At the r2SCAN level, oxygen substituting for nitrogen (site 2 of 4) in monoclinic ordered Sc$_{0.625}$Al$_{0.375}$N in P2/m (1 in 16) shows a substitution energy of -2.71 eV. According to PBEsol, chlorine substituting for sulfur in trigonal CsAu$_3$S$_2$ in P$\bar{3}$m1 (1 in 12) has a substitution energy of 0.68 eV. According to r2SCAN, nitrogen substituting for oxygen (site 3 of 3) in monoclinic LiRuPb$_2$O$_6$ in P2$_1$/c (1 in 24) has a substitution energy of 3.37 eV. At the LDA level, phosphorus substituting for sulfur (8-fold site) in tetragonal NpS$_2$ in P4/nmm (1 in 16) (remark: doubtful: it includes the strain energy of another functional's geometry) shows a substitution energy of 0.01 eV. According to r2SCAN, arsenic substituting for tellurium (site 2 of 3) in orthorhombic ordered Hg$_{0.6}$Zn$_{0.4}$Te in F222 (1 in 15) has a substitution energy of 1.02 eV. According to r2SCAN, hafnium substituting for zirconium (site 1 of 2) in hexagonal ordered Zr$_2$CTe$_{0.5}$Se$_{0.5}$ in P$\bar{6}$m2 (1 in 16) has a substitution energy of 0.18 eV. According to LDA, bismuth substituting for tin (site 1 of 3) in monoclinic ordered Sn$_{0.375}$Si$_{0.625}$ in Pm (1 in 12) (remark: doubtful: it includes the strain energy of another functional's geometry) has a substitution energy of 0.99 eV. According to BEEF-vdW, phosphorus substituting for carbon (next to 4 Ge) in monoclinic Ge$_6$Si$_5$C$_3$ in Cm (1 in 6) (remark: doubtful: it includes the strain energy of another functional's geometry) has a substitution energy of -1.28 eV.